Calculated properties

r2SCAN predicts that CoGeAs (space group P2₁/c, No. 14) has a mean atomic volume of 15.1 Å³ per atom.

r2SCAN+rVV10 predicts that TlPbSnBr₅ (space group C2/c, No. 15) has a number of electrons in occupied 5s states per Sn atom of 1.9, a Sn 5s-band center vs. VBM (occupied states) of -4.85 eV, a number of electrons in occupied 5p states per Sn atom of 1.5, a number of electrons in occupied 4p states per Br atom of 5.4 and a Br 4p-band center vs. VBM (occupied states) of -2.03 eV.